First-principles data

| formula | symmetry | case | theory | remark | formation energy [eV] |
|---|---|---|---|---|---|
| ordered In₂Te₂.₅S₀.₅ | Cm, No. 8 | neutral Hᵢ defect, relative to the pure elements, supercell of 30 atoms | PET-OMat-S (machine-learned potential) | - | -0.14 |
| TaNbVN₃ | P3m1, No. 156 | neutral Ta_{V} defect, relative to the pure elements, supercell of 24 atoms | PET-OMat-S (machine-learned potential) | - | -0.26 |
| spinel MgAl₂S₄ | - | neutral Vac_{Mg} defect, relative to the pure elements, supercell of 28 atoms | LAK | doubtful: it includes the strain energy of another functional's geometry | 5.74 |
| ordered SnS₁.₅Te₀.₅ | P3m1, No. 156 | neutral Vac_{S} defect (site 1 of 3), relative to the pure elements, supercell of 24 atoms | PBE+D3(BJ) | - | 1.81 |
| GeSi₂N₄ | Imma, No. 74 | neutral Vac_{N} defect (next to 1 Ge and 3 Si), relative to the pure elements, supercell of 28 atoms | PBEsol | - | 4.35 |
| NbWTe₄ | P6̄m2, No. 187 | neutral W_{Te} defect (next to 3 W), relative to the pure elements, supercell of 24 atoms | LDA | doubtful: it includes the strain energy of another functional's geometry | 4.24 |
| YTiSi | P4/nmm, No. 129 | neutral Vac_{Ti} defect, relative to the pure elements, supercell of 24 atoms | PBE | - | 2.55 |
| wurtzite SiC | - | neutral C_{Si} defect, supercell of 36 atoms, under carbon-rich conditions | RPBE | - | 3.00 |